DFT results

According to r2SCAN meta-GGA, aluminum nitride (P63mc) (wurtzite, (10-10)[-12-10] shear, all other stress components relaxed) has a shear modulus G at small strain of 136 GPa. According to r2SCAN meta-GGA, Si (Fd-3m) (in shear on (001) along [110], other stresses relaxed) has a shear modulus G at small strain of 83 GPa. At the r2SCAN meta-GGA level, zirconium dioxide (P42/nmc) (tetragonal structure, in shear on (011) along [100], other stresses relaxed) shows a shear modulus G at small strain of 64 GPa. According to r2SCAN meta-GGA, gallium nitride (P63mc) (wurtzite, (0001)[1-100] shear, all other stress components relaxed) has a shear modulus G at small strain of 97 GPa.